Calculated properties

| crystal | system | method | remark | net Mo gain per ALD cycle at a substrate temperature of 100 °C [atoms/nm²] |
|---|---|---|---|---|
| thermal ALD of Mo on Mo(321) using Cp2MoH2 followed by CH3OH | doses: 10 Pa for 2 s then 100 Pa for 10 s, with 5 s purges | a mean-field microkinetic model on optB88-vdW//rev-vdW-DF2 (worse than guessing on published processes) | this model missed its lab check; every site acts as a step edge in the model; the precursor already loosens a ligand as it lands; the model has no sink for the precursor's carbon, so any that stays limits growth; no growth of Mo, with solid C favoured; that may be false, as this functional puts deposition too far uphill; not yet steady | 0.00 |